formula	symmetry	system	theory	result
molybdenum	Im-3m	substitutional Au on the Mo site at the 1/2⟨111⟩ screw dislocation, Burgers vector 1/2⟨111⟩, line along ⟨111⟩, one defect per 8.1 Å of line	PBEsol	Au nearest-neighbour distance at the dislocation core 2.69 Å; Löwdin atomic charge of Au at the dislocation core 0.58 e; distance of the lowest-energy site from the dislocation core centre 1.6 Å; excess Voronoi volume of its most stable site in the clean dislocation core 3.3 %
Si	Fd-3m	Au on Si's site at the 30° Shockley partial, Burgers vector 1/6⟨112⟩, line along ⟨110⟩, glide plane (111), core structure: glide set, with its core atoms paired along the line, one defect per 15.4 Å of line	r2SCAN	distance between Au and its closest neighboring atom at the core, charge -1 2.4 Å; Löwdin charge on Au at the dislocation core in charge state -1 0.71 e; core-centre distance of the minimum-energy site, charge -1 2.0 Å; percentage excess in Voronoi volume, in the pristine core, at its preferred site in charge state -1 8.2 %
copper	Fm-3m	Au_Cu at the 60° 1/2⟨110⟩ dislocation, Burgers vector 1/2⟨110⟩, line along ⟨110⟩, glide plane (111), one defect per 7.6 Å of line	PBEsol	Au nearest-neighbour distance at the dislocation core 2.53 Å; Löwdin atomic charge of Au at the dislocation core 0.13 e; distance of the lowest-energy site from the dislocation core centre 3.5 Å; excess Voronoi volume of its most stable site in the clean dislocation core 5.9 %
aluminum	Fm-3m	Au replacing Al at the peak of the γ-surface path for a 1/6[11-2] displacement on (111)	r2SCAN	shortest interatomic distance from Au at the site adjacent to the fault plane (closest site) 2.75 Å; distance between Au and its closest neighboring atom, far from the fault 2.83 Å; defect relaxation volume away from the fault, in the bulk-like region 0.5 Å3